First-principles data

Q: What does PET-OMat-S (machine-learned potential) give for La$_2$PtMgN (#123) (remark: without LO-TO splitting)?
A: The highest-frequency Γ mode without LO–TO splitting is 591 cm^-1.

Q: What does r²SCAN+rVV10 give for Zr$_2$HfS$_2$Se$_4$ (#156) (remark: without LO-TO splitting)?
A: The highest-frequency Γ mode without LO–TO splitting is 322 cm^-1.

Task: estimate the PET-MAD-S 1.6 (machine-learned potential) result for Al$_4$InNPAs$_3$ (#8) (using the Al$_4$GaNPAs$_3$ cell parameters) (remark: without LO-TO splitting).
Answer: highest-frequency Γ mode without LO–TO splitting 711 cm^-1

Q: What does DFT-r2SCAN give for AuCu$_2$Sn (#156) (remark: without LO-TO splitting)?
A: The highest-frequency Γ mode without LO–TO splitting is 216 cm^-1.

Task: estimate the DFT-PBEsol result for ZrIr$_2$Pd (#123) (remark: without LO-TO splitting).
Answer: highest-frequency Γ mode without LO–TO splitting 217 cm^-1

Task: estimate the PET-MAD-S 1.6 (machine-learned potential) result for half-Heusler TiPdSn (F-43m) (remark: without LO-TO splitting).
Answer: highest-frequency Γ mode without LO–TO splitting 220 cm^-1

Q: What does DFT-PBEsol give for Lu3HfPd4 (Cm) (+0.8% uniaxial strain along [001]) (remark: without LO-TO splitting)?
A: The highest-frequency Γ mode without LO–TO splitting is 165 cm^-1.

Task: estimate the SevenNet-0 (machine-learned potential) result for BaPdAsO$_6$ (#149) (remark: without LO-TO splitting).
Answer: highest-frequency Γ mode without LO–TO splitting 609 cm^-1